DFT results

With r2SCAN+U, we obtain for CaBiMnO5 in P21/c a number of electrons in occupied 2p states per O atom of 5.0 and a mean energy of the filled oxygen 2p states measured from the valence band edge of -3.14 eV.
With r2SCAN, we obtain for Gd10S19 in P42/n a number of electrons in occupied 5d states per Gd atom of 1.8, a number of electrons in occupied 4f states per Gd atom of 7.1, a mean energy of the filled gadolinium 4f states measured from the valence band edge of -4.93 eV, a number of electrons in occupied 3p states per S atom of 4.5 and a mean energy of the filled sulfur 3p states measured from the valence band edge of -2.89 eV.
With r2SCAN+rVV10, we obtain for C5H9NO5Rh in #2 a number of electrons in occupied 2p states per N atom of 2.9, a mean energy of the filled nitrogen 2p states measured from the valence band edge of -5.63 eV, a number of electrons in occupied 1s states per H atom of 0.7, a mean energy of the filled hydrogen 1s states measured from the valence band edge of -6.62 eV, a number of electrons in occupied 4d states per Rh atom of 7.6 and a mean energy of the filled rhodium 4d states measured from the valence band edge of -1.74 eV.
With r2SCAN, we obtain for ordered NiTe0.5Se0.5 in #8 a number of electrons in occupied 4p states per Se atom of 4.6 and an occupied Se 4p band center relative to the Fermi level of -4.08 eV.
With r2SCAN, we obtain for V3C2As in #194 a number of electrons in occupied 3d states per V atom of 3.9, an occupied V 3d band center relative to the Fermi level of -3.26 eV, a number of electrons in occupied 2p states per C atom of 3.3, an occupied C 2p band center relative to the Fermi level of -4.70 eV, a number of electrons in occupied 4s states per As atom of 1.6 and an occupied As 4s band center relative to the Fermi level of -12.04 eV.
With r2SCAN, we obtain for LaZnSi in I-4m2 a number of electrons in occupied 3p states per Si atom of 3.3 and an occupied Si 3p band center relative to the Fermi level of -2.60 eV.
Calculations on LaPt4Zn2Al in R-3m with r2SCAN yield a number of electrons in occupied 3d states per Zn atom of 10, an occupied Zn 3d band center relative to the Fermi level of -7.25 eV, a number of electrons in occupied 3p states per Al atom of 2.3 and an occupied Al 3p band center relative to the Fermi level of -5.02 eV.
Calculations on Li2Ba4Cd3As6 in #63 with r2SCAN+rVV10 yield a number of electrons in occupied 5p states per Ba atom of 6.0, a mean energy of the filled barium 5p states measured from the valence band edge of -13.31 eV, a number of electrons in occupied 4d states per Cd atom of 10, a mean energy of the filled cadmium 4d states measured from the valence band edge of -8.77 eV, a number of electrons in occupied 4s states per As atom of 1.8 and a mean energy of the filled arsenic 4s states measured from the valence band edge of -10.09 eV.
With r2SCAN+U, we obtain for Na2Ni(PO4)F in #14 a number of electrons in occupied 2p states per F atom of 5.8 and a mean energy of the filled fluorine 2p states measured from the valence band edge of -3.55 eV.
Calculations on CoWO3F2 in Cmcm with r2SCAN+U yield a number of electrons in occupied 2p states per F atom of 5.7 and a mean energy of the filled fluorine 2p states measured from the valence band edge of -3.79 eV.
Calculations on Cr2Rh3Ir3 in #187 with r2SCAN yield a number of electrons in occupied 3d states per Cr atom of 5.0, an occupied Cr 3d band center relative to the Fermi level of -2.44 eV, a number of electrons in occupied 4d states per Rh atom of 8.2, an occupied Rh 4d band center relative to the Fermi level of -3.34 eV, a number of electrons in occupied 5d states per Ir atom of 7.8 and an occupied Ir 5d band center relative to the Fermi level of -3.77 eV.
With r2SCAN+rVV10, we obtain for C10H6CoN6NaO8 in #2 a number of electrons in occupied 2p states per N atom of 3.1, a mean energy of the filled nitrogen 2p states measured from the valence band edge of -5.28 eV, a number of electrons in occupied 1s states per H atom of 0.7 and a mean energy of the filled hydrogen 1s states measured from the valence band edge of -6.10 eV.
With r2SCAN, we obtain for Ag3GeI2F6 in #12 a number of electrons in occupied 5p states per I atom of 5.1, an occupied I 5p band center relative to the Fermi level of -2.17 eV, a number of electrons in occupied 2p states per F atom of 5.6 and an occupied F 2p band center relative to the Fermi level of -3.90 eV.
Calculations on cubic Rb2KCrF6 with r2SCAN+U yield a number of electrons in occupied 4p states per Rb atom of 6.0, a mean energy of the filled rubidium 4p states measured from the valence band edge of -9.42 eV, a number of electrons in occupied 3p states per K atom of 6.0, a mean energy of the filled potassium 3p states measured from the valence band edge of -11.41 eV, a number of electrons in occupied 3d states per Cr atom of 3.9 and a mean energy of the filled chromium 3d states measured from the valence band edge of -1.99 eV.
With r2SCAN, we obtain for Pd4AgAu4 in #139 a number of electrons in occupied 4d states per Pd atom of 9.4, an occupied Pd 4d band center relative to the Fermi level of -2.02 eV, a number of electrons in occupied 4d states per Ag atom of 9.8, an occupied Ag 4d band center relative to the Fermi level of -4.26 eV, a number of electrons in occupied 5d states per Au atom of 9.7 and an occupied Au 5d band center relative to the Fermi level of -4.00 eV.
Calculations on Au9Ga2Bi in #191 with r2SCAN yield a number of electrons in occupied 5d states per Au atom of 9.7, an occupied Au 5d band center relative to the Fermi level of -4.65 eV, a number of electrons in occupied 4s states per Ga atom of 1.4, an occupied Ga 4s band center relative to the Fermi level of -6.90 eV, a number of electrons in occupied 4p states per Ga atom of 2.4 and an occupied Ga 4p band center relative to the Fermi level of -4.69 eV.
With r2SCAN, we obtain for Sc2CuGa in #225 a number of electrons in occupied 3d states per Sc atom of 1.9, an occupied Sc 3d band center relative to the Fermi level of -1.94 eV, a number of electrons in occupied 3d states per Cu atom of 9.7, an occupied Cu 3d band center relative to the Fermi level of -3.23 eV, a number of electrons in occupied 4s states per Ga atom of 1.3 and an occupied Ga 4s band center relative to the Fermi level of -6.67 eV.
Calculations on Zr5PdBi3 in P63/mcm with r2SCAN yield a number of electrons in occupied 6p states per Bi atom of 3.5 and an occupied Bi 6p band center relative to the Fermi level of -3.58 eV.
With r2SCAN, we obtain for Y3ScP4 in #13 a number of electrons in occupied 4d states per Y atom of 2.0, a number of electrons in occupied 3d states per Sc atom of 1.7, a number of electrons in occupied 3p states per P atom of 4.0 and an occupied P 3p band center relative to the Fermi level of -2.28 eV.
With r2SCAN, we obtain for Cs4AgBi in #15 a number of electrons in occupied 6p states per Bi atom of 4.7 and a mean energy of the filled bismuth 6p states measured from the valence band edge of -0.53 eV.
Calculations on CsLuTe3O8 in R-3 with r2SCAN yield a number of electrons in occupied 5s states per Te atom of 1.3, a mean energy of the filled tellurium 5s states measured from the valence band edge of -8.00 eV, a number of electrons in occupied 5p states per Te atom of 1.9, a mean energy of the filled tellurium 5p states measured from the valence band edge of -4.26 eV, a number of electrons in occupied 2p states per O atom of 5.0 and a mean energy of the filled oxygen 2p states measured from the valence band edge of -2.50 eV.
With r2SCAN, we obtain for Ba6Sc2Al4O15 in #13 a number of electrons in occupied 2p states per O atom of 5.3 and a mean energy of the filled oxygen 2p states measured from the valence band edge of -1.61 eV.
With r2SCAN+rVV10, we obtain for TlInAl2Cl8 in #148 a number of electrons in occupied 3p states per Al atom of 1.5, a number of electrons in occupied 3p states per Cl atom of 5.4 and a mean energy of the filled chlorine 3p states measured from the valence band edge of -2.30 eV.
With r2SCAN+rVV10, we obtain for FrGaP in #71 a number of electrons in occupied 4s states per Ga atom of 1.1, an occupied Ga 4s band center relative to the Fermi level of -6.96 eV, a number of electrons in occupied 4p states per Ga atom of 2.0, a number of electrons in occupied 3p states per P atom of 4.1 and an occupied P 3p band center relative to the Fermi level of -2.19 eV.